First-principles data

According to r²SCAN+rVV10, CoSeBr (C2/m, no. 12) has a hole mass (harmonic mean over directions) of 2.004 m_e.